- ordered CaS0.5Se0.5 (I-42d): PBEsol modulus of rigidity (Hill average) 5.38 GPa, Young's modulus (Voigt–Reuss–Hill average) 15.41 GPa, C11 41.65 GPa, C12 36.69 GPa, C13 36.68 GPa
- Gd3Pd3AlGa2 (Amm2): PBEsol heat of formation -0.88 eV per atom
- NbRh3B (Pm-3m): LDA calculated E_g 0.00 eV
- NaCdCl3 (R-3), on the lattice of NaCdBr3: HSE06 calculated E_g 4.81 eV
- ordered Ge1.5Si1.5C (Pmm2), uniaxially strained by -2.4% along [001]: GFN1-xTB (tight binding) energy difference ΔE with respect to the unstrained lattice 3.394 meV atom⁻¹, uniaxial stress (tension positive) -2.789 GPa
- Hg2BeTe3 (P-3m1): HSE06 calculated E_g 0.00 eV
- C2H4N2S2 (P21/c): rVV10 heat of formation -0.01 eV per atom
- C16H11N3 (P-1): HSE06+D3 calculated E_g 2.60 eV
- BaCuTeO6 (P312): r2SCAN heat of formation -1.44 eV per atom
- ordered InP0.375Sb0.625 (Cm), ordered, space group Cm, 54% unlike pairs: PET-OMat-S (machine-learned potential) lowest ω_opt(Γ) (< 0 if imaginary) 32.82 cm^-1
- V7Ru (I4/mmm): MVS D(E) averaged from about 0.2 eV below to about 0.2 eV above E_F 1.062 states/eV per atom
- CaScAuSe3 (P21/m): PBEsol volume per atom 21.8 A^3/atom
- Ti2MoPd (P4/mmm): r2SCAN lattice parameter a 3.163 Å, c-axis length 6.248 Å, mass density 7.919 g cm⁻³, mean nearest-neighbor separation 2.707 Å
- Hg7Al (Fm-3m): mBEEF D(E) averaged from about 0.2 eV below to about 0.2 eV above E_F 0.250 states/eV per atom
- NbNi4 (R-3m): PBEsol+DMFT maximum long-time d-shell magnetic moment in the paramagnetic phase 0.331 μ_B, largest instantaneous d-shell magnetic moment 1.722 μ_B, quasiparticle mass enhancement 1/Z 2.167
- octachloronaphthalene (C10Cl8) (P21/c): HSE06+D3 mass density 1.926 g cm⁻³, mean nearest-neighbor separation 1.529 Å, lattice parameter a 11.12 Å, b lattice parameter 6.238 Å, c-axis length 11.36 Å, β angle of the conventional unit cell 117.9 °
- Al2B2NAs3 (Amm2): HSE06 D(E) averaged from about 0.2 eV below to about 0.2 eV above E_F 0.093 states/eV per atom
- LaCuAuSn2 (I-4m2), lattice parameters set to LaCuAuGe2 values: r2SCAN D(E) averaged from about 0.2 eV below to about 0.2 eV above E_F 0.256 states/eV per atom
- YBiO4 (I41/amd): PBEsol (remark: doubtful) average ε_∞ 5.992, polarization-averaged long-wavelength refractive index 2.448
- ordered AlSe0.5S0.5 (P2/m): PBEsol calculated E_g 1.55 eV
- Ti2NbSb (Ama2): PET-OMat-S (machine-learned potential) lowest ω_opt(Γ) (< 0 if imaginary) 94.27 cm^-1
- KLiHgAs (R3m): HSE06 (remark: doubtful: it includes the strain energy of another functional's geometry) heat of formation -0.34 eV per atom
- Ti5Zn2Al (I4/mmm): PET-MAD-S 1.6 (machine-learned potential) (remark: without LO-TO splitting) highest-frequency Γ mode without LO–TO splitting 299 cm^-1
- Hf2Ti4NiSb (Pm), -0.8% biaxial strain in the (100) plane: PBEsol volume per atom 16.9 A^3/atom